Within r²SCAN+rVV10, a single HCl molecule on freestanding ML h-BN with one O-substituted nanopore (central N + 3 nearest neighbors removed, 6 edge atoms replaced) (at the TS for diffusion through the layer) is found to have a Cl-H bond length in the molecule of 1.275 Å, a hole enlargement (displacement away from the guest in the sheet plane, averaged over the nearest atoms) of 0.08 Å, a maximum displacement d_max of any atom in the sheet of 0.65 Å, a membrane deformation energy of 0.60 eV and a net magnetic moment of 0.00 μB.